Computed values

An O atom (neighbours Ga at 1.85 Å (which has 2 O), Zn at 2.00 Å (4 O), In at 2.20 Å (6 O), In at 2.36 Å (6 O); 3.06 Å from the defect) at an O vacancy holding one H (charge 0; as H on metal; the missing O was bonded to 2 In and 1 Ga; nearest metals Ga at 1.7 Å, In at 2.0 Å, In at 2.4 Å, Ga at 3.3 Å and Zn at 3.4 Å) in InGaZnO4 quenched into the amorphous state at 3 K ps⁻¹ was studied in DFT-r2SCAN (remark: a learned potential made the glass; it may ionize in a larger cell; this form is never the stable one in HSE06), where its net s spin on the atom (in its PAW sphere) equals 0.005 electrons and its net p spin on the atom (in its PAW sphere) equals 0.046 electrons.
A Zn atom (neighbours O at 1.93, 1.99 and 2.06 Å; nearest metal Ga at 2.86 Å; 2.28 Å from the defect) with the most spin in its sphere at an O vacancy holding one H (charge 0; as H on metal; the missing O was bonded to 2 Ga and 1 Zn; nearest metals Ga at 1.7 Å, Ga at 1.9 Å, Zn at 2.3 Å, Zn at 3.0 Å and Zn at 3.3 Å) in amorphous gallium-zinc oxide (1:1 Ga:Zn) was studied in LAK on r2SCAN geometries (remark: a learned potential made the glass; it may ionize in a larger cell; this form is never the stable one in HSE06), where its net s spin on the atom (in its PAW sphere) equals 0.079 electrons, its net p spin on the atom (in its PAW sphere) equals 0.056 electrons and its net d spin on the atom (in its PAW sphere) equals 0.003 electrons.